Calculated properties

Task: estimate the a collision-limit estimate on ωB97M(2)//PBE0-D3(BJ) result for the gas-phase reaction Ni(hfac)2 → Ni(hfac) + hfac (hfac: hexafluoroacetylacetonato) (remark: not checked against measurements; a ground state's spin is unsure).
Answer: log10 of an upper bound on the high-pressure rate constant in s⁻¹ at 200 °C -17.5, log10 of an upper bound on the high-pressure rate constant in s⁻¹ at 300 °C -10.8 and log10 of an upper bound on the high-pressure rate constant in s⁻¹ at 400 °C -6.1

Task: estimate the PBEsol on r²SCAN+rVV10 geometries result for a free-standing (01-11) film of 6 cation layers cut from hexagonal (P-3m1) La2O3 (2×1 slab with H$_2$O adsorbed on both sides, 3 per 55 Å² on each, indexed to a 3.9 × 3.9 × 6.1 Å cell) (remark: not checked against measurements).
Answer: energy relative to the bulk hexagonal (P-3m1) phase and free H2O at 0 K -101.7 meV per cation

Q: What does DFT (r2SCAN) give for an O atom (neighbours Zn at 1.90 Å (which has 4 O), Zn at 1.91 Å (4 O), Zn at 1.93 Å (3 O); 3.62 Å from the defect) at an O vacancy holding one H (charge -1; as H on metal; the missing O was bonded to 1 In and 3 Zn; nearest metals In at 1.9 Å, Zn at 1.9 Å, Zn at 2.3 Å, Zn at 2.4 Å and Zn at 3.6 Å) in a-InZnO (In:Zn = 1:2) (remark: not checked against measurements; a learned potential made the glass; it may ionize in a larger cell; metals trap two of the electrons, and in HSE06 such forms are almost never as stable as charge +1; without the cell's charged background, about 0.2 eV higher per unit of positive charge; with the core hole its sign may differ)?
A: The initial-state contribution to the O 1s binding energy shift from the average over O atoms in the defect-free film is -0.73 eV and the change in the atom's initial-state O 1s binding energy on introducing the defect is -0.72 eV.

Task: estimate the scalar-relativistic CCSD(T) result for a single gas-phase pair of neutral Al and Ag atoms (lowest-energy state found, with respect to the isolated atoms) (remark: not checked against measurements).
Answer: interaction energy at a separation of 0.5 Å 1157.8 eV, interaction energy at a separation of 0.6 Å 660.6 eV, interaction energy at a separation of 0.7 Å 403.0 eV, interaction energy at a separation of 0.8 Å 256.2 eV, interaction energy at a separation of 0.9 Å 162.7 eV and interaction energy at a separation of 1 Å 101.4 eV

Task: estimate the a collision-limit estimate on ωB97M(2)//PBE0-D3(BJ) result for the gas-phase reaction Ga(iBu)3 → Ga(iBu)2 + iBu (remark: not checked against measurements).
Answer: log10 of an upper bound on the high-pressure rate constant in s⁻¹ at 200 °C -12.7, log10 of an upper bound on the high-pressure rate constant in s⁻¹ at 300 °C -6.7 and log10 of an upper bound on the high-pressure rate constant in s⁻¹ at 400 °C -2.4

Task: estimate the CCSD(T)//ωB97X-D3(BJ) result for SiH$_2$ClI → SiH$_2$I + Cl (gas phase) (remark: not checked against measurements).
Answer: bond dissociation energy (BDE) at 0 K 4.56 eV

Q: What does r²SCAN+rVV10 give for HfO$_2$:Zr in the polar orthorhombic phase at 50% cation substitution, the dopants filling adjacent (010) cation planes in turn (fully relaxed Hf$_{16}$Zr$_{16}$O$_{64}$ supercell, single-domain, x_1 along the long axis and x_3 along P, with P referenced to fluorite) (remark: not checked against measurements)?
A: The stiffness tensor element c$_{44}$ is 93 GPa, the stiffness tensor element c$_{55}$ is 95 GPa and the stiffness tensor element c$_{66}$ is 135 GPa.

Q: What does ωB97M-V//ωB97X-D3(BJ) give for gaseous GaH3(PH3) (name: trihydrido(phosphine)gallium) (remark: not checked against measurements)?
A: The vertical ionization potential is 10.26 eV, the adiabatic ionisation energy (cation relaxes to weakly associated fragments) is 8.16 eV, the adiabatic electron affinity (rearranged anion) is 0.06 eV and the VDE of the rearranged anion is 2.27 eV.

Task: estimate the ωB97M-V without VV10//ωB97X-D3(BJ) result for gaseous HfF(NMe2) (name: (dimethylamido)fluorohafnium) (remark: not checked against measurements).
Answer: mean electronic polarisability at zero frequency 16.1 Å³

Task: estimate the r²SCAN+rVV10 on rescaled PBEsol geometries result for the open step along [11-2] on the (111) surface of Ir (Fm-3m) (unreconstructed, one layer high, from the vicinal (465) surface with terraces 13.6 Å wide) (remark: this method missed its lab check).
Answer: ledge formation energy per edge repeat unit 1405 meV and formation energy per unit length of step edge 298.1 meV/Å

Q: What does rev-vdW-DF2//r²SCAN+rVV10 give for the etch step (*Ge)2(*GeH)GeH + HF(g) + H2O(g) → (*Ge)2(*GeH)GeF + H2(g) + H2O(g) (HF replacing H, with H2O as the proton's relay) on H/Ge(100)-(2×1) with H-Ge-Ge-H dimers (1.28 nm² surface cell) (remark: r2SCAN+rVV10 missed its lab check on barriers)?
A: The E$_{act}$ (adsorbed reactants → TS) is 1.27 eV, the transition-state energy relative to the separated reactants is 0.53 eV and the reverse barrier height measured from the adsorbed product state is 1.41 eV.

Task: estimate the ωB97M-V//ωB97X-D3(BJ) result for the gas-phase dissociation RuCpH(CO)⁻ → RuCpH⁻ + CO (remark: not checked against measurements; far from the other functionals; a ground state's spin is unsure).
Answer: E$_{diss}$ at 0 K 2.81 eV

Q: What does DFT (r2SCAN) give for an O atom (bonded to 1 Ga and 2 Zn; 3.05 Å from the defect) at interstitial H (charge +1; as a hydroxyl; nearest metals Zn at 2.3 Å, Zn at 2.6 Å, Zn at 2.6 Å, Zn at 2.7 Å and Ga at 2.8 Å) in InGaZnO$_4$ in the amorphous state (remark: such values missed their lab check; a learned potential made the glass)?
A: The ¹⁷O QCC (C_Q) is 4.89 MHz and the η$_Q$ is 0.32.

Q: What does rev-vdW-DF2 give for an ordered monolayer of the amine C6H7N (R-NH2 → RNH2*, R = phenyl) on adsorbate-free monoclinic HfO$_2$($\bar{1}$11) surface (packing density 2.29 molecules/nm², 1 per supercell) (remark: this kind of calculation missed its lab check; such tilts were far too large)?
A: The θ$_{tilt}$ of the chains (vs surface normal) is 64 deg.

Q: What does r²SCAN+rVV10 give for the etch step (*Ge)(*Si)SiH2 + H(g) → (*Ge)SiH3 + *Si• (H• breaking the Si-Si back bond; once the site has reacted with 1 H2) on H-terminated Si$_{0.5}$Ge$_{0.5}$(100)-(2×1) with one H per dimer atom (at a site with one Si that starts bonded to H at 1.49, H at 1.49, Si at 2.35 and Ge at 2.39 Å, whose 2.35 Å bond breaks, 1.22 nm² cell) (remark: one random arrangement of the alloy)?
A: The Δμ$_z$ per cell (surface with adsorbed products − initial surface, z pointing out of the surface) is -0.02 e Å.

Task: estimate the hybrid DFT (HSE06) result for Sb on Sn's site in Zn2SnO4 (P4122) (with the pure elements as reservoirs) (remark: not checked against measurements).
Answer: E$_{form}$ (E$_F$ at midgap) -0.23 eV, stable charge state q at midgap E$_F$ 1 e and formation energy at the VBM for charge state +1 -1.89 eV